DFT results

Task: estimate the r2SCAN with half a core hole result for an O atom (neighbours Zn at 2.09 Å (which has 5 O), Ga at 2.11 Å (5 O), In at 2.14 Å (5 O), In at 2.18 Å (5 O)) in amorphous InGaZnO$_{4}$ (a-InGaZnO$_{4}$) (defect-free, quenched sample 2, 1 eV broadening, energy scale calibrated to ZnO's measured peak) (remark: not checked against measurements; a learned potential made the glass).
Answer: oxygen K-edge photoabsorption cross section at peak 1 of 5 0.99 Mb, σ$_{abs}$ at O K-edge peak 2 of 5 0.92 Mb, O K-edge XANES peak cross-section (peak 3 of 5) 0.96 Mb, O K-edge NEXAFS peak height (absolute cross section, 4th of 5 peaks) 0.89 Mb and O K-edge NEXAFS peak height (absolute cross section, 5th of 5 peaks) 0.54 Mb